Calculated properties

According to r²SCAN on r²SCAN+rVV10 geometries, a surface Si atom (bonded to F and 2 O, and to C of the adsorbate; 1.2 Å below the adsorbate-free surface's top heavy atom) beside reacted AlMe2Cl (split into CH3AlCl (on O) and CH3 (on Si)) on amorphous SiO$_{2}$ with 4.1 F atoms/nm² (areal coverage of 0.69 per square nanometer) (remark: one small patch, and a learned potential made the glass; the surface is metastable, as it has a lower form; other products may be lower) has an initial-state Bader charge of Si (no core hole) of 3.12 e and a Q$_{Bader}$ of Si (final state, incl. core-hole charge) of 3.00 e. According to r²SCAN on r²SCAN+rVV10 geometries, a surface Si atom (bonded to 3 Si, and to N of the adsorbate; 0.4 Å below the adsorbate-free surface's top heavy atom) beside intact adsorbed aniline on bare Si(100), with buckled dimers (p(2×2)) (coverage 0.85 per nm²) has an initial-state Bader charge of Si (no core hole) of 0.11 e and a Q$_{Bader}$ of Si (final state, incl. core-hole charge) of -0.69 e.